Calculated properties

At the DFT-PBE level, the (001) surface plane of YSc4N5 in I4/m (slab thickness = 6.9 Å) shows a VBM depth below vacuum of 3.4 eV. At the DFT-r2SCAN level, the (0001) surface plane of Si3As3N in P63/m (slab thickness = 7.7 Å) shows a surface energy per unit area of 0.5 J/m². At the DFT-PBEsol level, the (010) surface plane of cerussite (lead carbonate) in Pnma (slab thickness = 5.2 Å) shows a mean distance to the closest neighbouring atom of 1.500 Å, a distance between the top and bottom atomic planes of the slab of 4.542 Å and a closest atom–atom distance of 1.250 Å. According to DFT-PBEsol, the (11-20) surface plane of TaNbN in P3m1 (slab thickness = 7.8 Å) has a mean density of states in a window of roughly ±0.2 eV centred on E_F of 0.624 states/eV per atom. According to r²SCAN+rVV10, NiTeSe in P3m1 has an a-axis length of 3.706 Å and a c of 5.064 Å. At the PBE+D3(BJ) level, the (010) surface plane of Ga2AlAsSb2 in Imm2 (slab thickness = 4.3 Å) shows a calculated band-gap energy of 1.1 eV. According to DFT-PBEsol, the (010) surface plane of bismite (bismuth oxide) (slab thickness = 8.1 Å) has a surface energy per unit area of 0.4 J/m². As measured, AuAl (P21/m) has a density of 11 g/cm³ (distorted MnP (B31) type, X-ray density, Guinier X-ray diffraction). According to DFT-PBE, AuAl in P21/m has an a-axis length of 6.426 Å, a cell parameter along the b axis of 3.379 Å, a c of 6.472 Å, a density of 10.60 g/cm^3, a mean distance to the closest neighbouring atom of 2.626 Å and a β (conventional cell) of 92.49 degrees. According to PET-OMat-S (machine-learned potential), InCu2Sb in P-6m2 has an elastic stiffness coefficient c44 of 41.09 GPa, an isotropic Poisson ratio (VRH) of 0.334, an isotropic aggregate V_P of 3.926 km s⁻¹, a S-wave velocity of the polycrystalline material of 1.959 km s⁻¹ and a Debye characteristic temperature from elastic data of 244.7 K. According to EAM (force field), the (010) surface of TiW in Cmmm (13.7 Å film) has a surface energy per unit area of 1.9 J/m². According to DFT-r2SCAN, the (100) surface plane of Co2NiSi6 in I4/mmm (slab thickness = 5.6 Å) has a mean density of states in a window of roughly ±0.2 eV centred on E_F of 0.481 states/eV per atom. Experiment gives InTaO4 (P2/c) a bulk modulus of 179 GPa (wolframite). According to DFT-r2SCAN, monoclinic indium tantalate has an incompressibility of 190 GPa. According to DFT-r2SCAN, a neutral Sr vacancy in Sr2MnO4 in I4/mmm (28-atom cell) has a mean outward displacement of first-shell atoms from the defect site of 0.083 Å and a maximum atomic displacement in the host lattice of 0.212 Å. According to PBE+D3(BJ), Cl incorporated on the S sublattice in cinnabar (mercury sulfide) in P3221 (1/12 substitution) has a ΔE_sub of 0.3 eV. According to DFT-PBEsol, Se incorporated on the As sublattice (next to 2 Al and 2 In) in In2AlAs3 in I-4m2 (1/15 substitution) has a calculated energy gap between occupied and unoccupied states of 0.000 eV. According to DFT-r2SCAN, pyrite-type nickel disulfide has a mean density of states in a window of roughly ±0.4 eV centred on E_F of 0.717 states/eV per atom.